| crystal | symmetry | system | method | volume [Å³/atom] |
|---|---|---|---|---|
| tetragonal Cs4BaSr3Bi4 | I-42m | -0.8% biaxial strain in the (001) plane | r²SCAN | 51 |
| tetragonal Zn2SnSiAs4 | I-42m | at 0.5 GPa | HSE06 | 23 |